transition-state theory on r2SCAN+rVV10 run on W(110)-(2×1)-O (0.5 ML, threefold hollow sites), reaction HfCl4 → HfCl3* + Cl* at a full inhibitor layer of aniline (bound by aniline → C6H6N* + ½ H2; 3.5 per nm²), less one molecule per cell,, 1.70 nm² periodic slab, gas held at 10 Pa (remark: not checked against measurements; the product can fall back, so it assumes a further step that takes 1 s; with estimated vibrations) finished: log10 of the net rate per site in s⁻¹ at 150 °C, for this reaction in the absence of competing ones = 2.8, log10 of the net rate per site in s⁻¹ at 250 °C, for this reaction in the absence of competing ones = -0.3, log10 of the net rate per site in s⁻¹ at 350 °C, for this reaction in the absence of competing ones = -2.4
transition-state theory on r2SCAN+rVV10 run on clean Ru(0001), reaction Ru(tmm)(CO)3 → C7H5O3Ru* + H* (by C-H scission; Ru(tmm)(CO)3 = tricarbonyl(trimethylenemethane)ruthenium) at a full inhibitor layer of (dimethylamino)dimethyl(octyl)silane (bound by SiMe2(nOct)(NMe2) → SiC12H28N* + ½ H2; 1.9 per nm²), 1.57 nm² periodic slab, gas held at 10 Pa (remark: not checked against measurements; an unconfirmed saddle; assumes that the H is carried off; no path to this product was searched; with estimated vibrations) finished: log10 of the net rate per site in s⁻¹ at 150 °C, for this reaction in the absence of competing ones = 0.9, log10 of the net rate per site in s⁻¹ at 250 °C, for this reaction in the absence of competing ones = 0.5, log10 of the net rate per site in s⁻¹ at 350 °C, for this reaction in the absence of competing ones = 0.2
transition-state theory on HSE06-D3(BJ)//r2SCAN+rVV10 run on amorphous Si3N4 with 4.3 NH2 and 4.3 NH per nm², carrying the product of N-H* + Ru(cymene)(chd) → N-Ru(cymene)(chd·H)*, reaction Ru(cymene)(chd·H)* + H2 → Ru(chd·H)(H2)* + cymene (with the co-reactant's H-H bond parted), 1.16 nm² cell, gas at 10 Pa (remark: not checked against measurements; a lower path may exist; crowded by its periodic images; its edge-sharing tetrahedra may be unusually reactive; one patch of a glass that a learned potential made; the reference surface relaxed to a lower form; the saddle covers only part of the step; the slab has a lower form; the surface rearranged as it relaxed; with estimated vibrations) finished: log10 of the net rate per site in s⁻¹ at 150 °C, for this reaction in the absence of competing ones = -6.8, log10 of the net rate per site in s⁻¹ at 250 °C, for this reaction in the absence of competing ones = -5.0, log10 of the net rate per site in s⁻¹ at 350 °C, for this reaction in the absence of competing ones = -3.7, log10 of the net rate per site in s⁻¹ at 450 °C, for this reaction in the absence of competing ones = -2.9
transition-state theory on rev-vdW-DF2//r2SCAN+rVV10 run on TiN(111):NH (one NH in each N site of the next layer to grow), reaction Ru(tmm)(CO)3 → Ru(tmm)(CO)2* + CO (Ru(tmm)(CO)3 = tricarbonyl(trimethylenemethane)ruthenium), 0.93 nm² periodic slab, gas held at 10 Pa (remark: this method missed its lab check on sticking probabilities; a product has no bond to the surface, and might desorb) finished: log10 of the net rate per site in s⁻¹ at 150 °C, for this reaction in the absence of competing ones = -14.4, log10 of the net rate per site in s⁻¹ at 250 °C, for this reaction in the absence of competing ones = -11.4, log10 of the net rate per site in s⁻¹ at 350 °C, for this reaction in the absence of competing ones = -9.4, log10 of the net rate per site in s⁻¹ at 450 °C, for this reaction in the absence of competing ones = -7.9
transition-state theory on rev-vdW-DF2//r2SCAN+rVV10 run on clean Cu(111), reaction Ru(PhEt)(Et-chd) → RuC8H12* + C8H10* (Ru(PhEt)(Et-chd) = (1-ethyl-1,4-cyclohexadiene)(ethylbenzene)ruthenium), 1.48 nm² periodic slab, gas held at 10 Pa (remark: this method missed its lab check on sticking probabilities; a by-product's leaving isn't counted; a structure isn't fully relaxed; an approximate top, which may be no true saddle; the product can fall back, so it assumes a further step that takes 1 s; with estimated vibrations) finished: log10 of the net rate per site in s⁻¹ at 150 °C, for this reaction in the absence of competing ones = -0.9, log10 of the net rate per site in s⁻¹ at 250 °C, for this reaction in the absence of competing ones = -1.8, log10 of the net rate per site in s⁻¹ at 350 °C, for this reaction in the absence of competing ones = -3.4, log10 of the net rate per site in s⁻¹ at 450 °C, for this reaction in the absence of competing ones = -4.6
transition-state theory on HSE06-D3(BJ)//r2SCAN+rVV10 run on amorphous HfO2 with 6.7 OH per nm², reaction [C4H9S]* + LaCp3 → C5H5* + [C4H9S]La(C5H5)2 (LaCp3 = tris(cyclopentadienyl)lanthanum) at a full inhibitor layer of butanethiol (bound by BuSH + OH* → C4H9S* + H2O; 3.3 per nm²), less one molecule per cell,, 1.19 nm² cell, gas at 10 Pa (remark: not checked against measurements; no saddle was found; one patch of a glass that a learned potential made; the products lie above the transition state; with estimated vibrations) finished: log10 of the net rate per site in s⁻¹ at 150 °C, for this reaction in the absence of competing ones = -23.2, log10 of the net rate per site in s⁻¹ at 250 °C, for this reaction in the absence of competing ones = -15.1, log10 of the net rate per site in s⁻¹ at 350 °C, for this reaction in the absence of competing ones = -11.6
transition-state theory on ωB97M-V//r2SCAN+rVV10 run on amorphous Al2O3 with 7.2 F per nm², reaction HfCl4 → HfCl3* + Cl* at a full inhibitor layer of aniline (bound by aniline → aniline*; 0.9 per nm²), 1.11 nm² cell, gas at 10 Pa (remark: not checked against measurements; in the adsorbed product the ligand only bridges to the surface; one patch of a glass that a learned potential made; the product can fall back, so it assumes a further step that takes 1 s; the slab has a lower form; with estimated vibrations) finished: log10 of the net rate per site in s⁻¹ at 150 °C, for this reaction in the absence of competing ones = -0.9, log10 of the net rate per site in s⁻¹ at 250 °C, for this reaction in the absence of competing ones = -1.0, log10 of the net rate per site in s⁻¹ at 350 °C, for this reaction in the absence of competing ones = -2.7
transition-state theory on HSE06-D3(BJ)//r2SCAN+rVV10 run on amorphous SiO2 with 4.1 OH per nm², reaction [C4H12NSi]* + RuCpEt(CO)2 → [C4H12NSi]Ru(C5H5)Et(CO)* + CO (RuCpEt(CO)2 = dicarbonyl(cyclopentadienyl)(ethyl)ruthenium) at a full inhibitor layer of bis(dimethylamino)dimethylsilane (bound by SiMe2(NMe2)2 + H* → SiC4H12N* + C2H7N; 2.1 per nm²), 1.45 nm² cell, gas at 10 Pa (remark: not checked against measurements; from a constrained structure, not a true saddle; one patch of a glass that a learned potential made; the slab has a lower form; with estimated vibrations) finished: log10 of the net rate per site in s⁻¹ at 150 °C, for this reaction in the absence of competing ones = -24.5, log10 of the net rate per site in s⁻¹ at 250 °C, for this reaction in the absence of competing ones = -20.0, log10 of the net rate per site in s⁻¹ at 350 °C, for this reaction in the absence of competing ones = -17.0
transition-state theory on HSE06-D3(BJ)//r2SCAN+rVV10 run on model native oxide of W: a-WO3, 4.1 OH nm⁻², reaction C6H11O* + H* → C6H12O at a full inhibitor layer of 3-hexyne (bound by hexyne + H* → C6H11*; 2.7 per nm²), simulation cell cross-section 1.46 nm² (remark: r2SCAN+rVV10 missed its lab check on layers' densities and losses; one patch of a glass that a learned potential made; the loss may only thin the layer) finished: log10 of the net rate per site in s⁻¹ at 150 °C, for this reaction in the absence of competing ones = -9.1, log10 of the net rate per site in s⁻¹ at 250 °C, for this reaction in the absence of competing ones = -4.9, log10 of the net rate per site in s⁻¹ at 350 °C, for this reaction in the absence of competing ones = -2.1, log10 of the net rate per site in s⁻¹ at 450 °C, for this reaction in the absence of competing ones = -0.1
transition-state theory on r2SCAN+rVV10 run on clean Co(0001), reaction [C3H9O3Si]* + HfCl4 → Cl* + [C3H9O3Si]HfCl3* at a full inhibitor layer of trimethoxy(propyl)silane (bound by Si(nPr)(OMe)3 → SiC6H15O3* + ½ H2; 1.4 per nm²), less one molecule per cell,, 1.47 nm² periodic slab, gas held at 10 Pa (remark: not checked against measurements; a higher saddle may lie on the way; from a constrained structure, not a true saddle; with estimated vibrations) finished: log10 of the net rate per site in s⁻¹ at 150 °C, for this reaction in the absence of competing ones = 4.2, log10 of the net rate per site in s⁻¹ at 250 °C, for this reaction in the absence of competing ones = 4.1, log10 of the net rate per site in s⁻¹ at 350 °C, for this reaction in the absence of competing ones = 4.0
transition-state theory on rev-vdW-DF2//r2SCAN+rVV10 run on hydroxylated hexagonal La2O3(0001) (10.0 OH/nm²), reaction HfCl4 → HfCl3* + Cl* at a full inhibitor layer of butanethiol (bound by BuSH + OH* → C4H9S* + H2O; 5.8 per nm²), 1.20 nm² periodic slab, gas held at 10 Pa (remark: not checked against measurements; an unconfirmed saddle; includes a rearrangement of the surface; other bonds change too; the inhibitors move aside, over an unknown barrier; the product can fall back, so it assumes a further step that takes 1 s; the slab has a lower form; the surface has many forms, and lower ones may exist; with estimated vibrations) finished: log10 of the net rate per site in s⁻¹ at 150 °C, for this reaction in the absence of competing ones = -31.6, log10 of the net rate per site in s⁻¹ at 250 °C, for this reaction in the absence of competing ones = -28.3, log10 of the net rate per site in s⁻¹ at 350 °C, for this reaction in the absence of competing ones = -26.0
transition-state theory on optB88-vdW//r2SCAN+rVV10 run on 2×1 reconstruction of Si(100) with one NH2 and one H coadsorbed on each dimer and NH2 at the same end of every dimer in a row, reaction N-H* + HfCl4 → N-HfCl3* + HCl, 1.18 nm² periodic slab, gas held at 10 Pa (remark: r2SCAN+rVV10 missed its lab check on sticking probabilities; the adsorbed by-product has given its proton to another atom; with estimated vibrations) finished: log10 of the net rate per site in s⁻¹ at 150 °C, for this reaction in the absence of competing ones = -7.0, log10 of the net rate per site in s⁻¹ at 250 °C, for this reaction in the absence of competing ones = -2.6, log10 of the net rate per site in s⁻¹ at 350 °C, for this reaction in the absence of competing ones = -0.8, log10 of the net rate per site in s⁻¹ at 450 °C, for this reaction in the absence of competing ones = -0.4
transition-state theory on r2SCAN+rVV10 run on clean Mo(110), reaction Mo(CO)6 → Mo(CO)5* + CO* at a full inhibitor layer of hexanethiol (bound by HexSH → C6H13S* + ½ H2; 5.9 per nm²), 1.54 nm² periodic slab, gas held at 10 Pa (remark: not checked against measurements; a structure isn't fully relaxed; from a constrained structure, not a true saddle; the final products' energy is unknown; the inhibitors move aside, over an unknown barrier; the top may be a constrained point on the way into the layer; with estimated vibrations) finished: log10 of the net rate per site in s⁻¹ at 150 °C, for this reaction in the absence of competing ones = -56.1, log10 of the net rate per site in s⁻¹ at 250 °C, for this reaction in the absence of competing ones = -45.5, log10 of the net rate per site in s⁻¹ at 350 °C, for this reaction in the absence of competing ones = -38.2
transition-state theory on rev-vdW-DF2//r2SCAN+rVV10 run on Mo native oxide, modeled as a-MoO3 with 4.1 OH/nm², reaction O-H* + Hf(MeCp)2Me2 → O-Hf(MeCp)Me2* + MeCpH (Hf(MeCp)2Me2 = dimethylbis(methylcyclopentadienyl)hafnium), 1.46 nm² periodic slab, gas held at 10 Pa (remark: this method missed its lab check on sticking probabilities; an upper limit; from a constrained structure, not a true saddle; one patch of a glass that a learned potential made; with estimated vibrations) finished: log10 of the net rate per site in s⁻¹ at 150 °C, for this reaction in the absence of competing ones = -3.1, log10 of the net rate per site in s⁻¹ at 250 °C, for this reaction in the absence of competing ones = -2.8, log10 of the net rate per site in s⁻¹ at 350 °C, for this reaction in the absence of competing ones = -2.6, log10 of the net rate per site in s⁻¹ at 450 °C, for this reaction in the absence of competing ones = -2.5
transition-state theory on rev-vdW-DF2//r2SCAN+rVV10 run on bare Rh(111), reaction HfCl4 → HfCl4* (between the inhibitors) at a full inhibitor layer of (dimethylamino)trimethylsilane (bound by SiMe3(NMe2) → SiC5H14N* + ½ H2; 2.0 per nm²), 0.99 nm² cell, gas at 10 Pa (remark: not checked against measurements; from a constrained structure, not a true saddle; its electronic state is in doubt; r2SCAN+rVV10's magnetism here may be an artefact; the inhibitors move aside, over an unknown barrier; the top may be a constrained point on the way into the layer; with estimated vibrations) finished: log10 of the net rate per site in s⁻¹ at 150 °C, for this reaction in the absence of competing ones = -2.2, log10 of the net rate per site in s⁻¹ at 250 °C, for this reaction in the absence of competing ones = -1.8, log10 of the net rate per site in s⁻¹ at 350 °C, for this reaction in the absence of competing ones = -1.9
transition-state theory on optB88-vdW//r2SCAN+rVV10 run on model ruthenium native oxide, disordered RuO2 on Ru(0001), OH density 3.8 per nm², reaction C2H3O2* → C2H3O* + O* at a full inhibitor layer of acetic acid (bound by AcOH + OH* → C2H3O2* + H2O; 3.8 per nm²), simulation cell cross-section 1.57 nm² (remark: r2SCAN+rVV10 missed its lab check on layers' densities and losses; a lower path may exist; faster ways of decomposing weren't searched; its electronic state is in doubt; one patch of a glass that a learned potential made; the loss may only thin the layer; the product can fall back, so it assumes a further step that takes 1 s; the products may lie far above their lowest places; with estimated vibrations) finished: log10 of the net rate per site in s⁻¹ at 150 °C, for this reaction in the absence of competing ones = -17.2, log10 of the net rate per site in s⁻¹ at 250 °C, for this reaction in the absence of competing ones = -13.8, log10 of the net rate per site in s⁻¹ at 350 °C, for this reaction in the absence of competing ones = -11.6, log10 of the net rate per site in s⁻¹ at 450 °C, for this reaction in the absence of competing ones = -10.0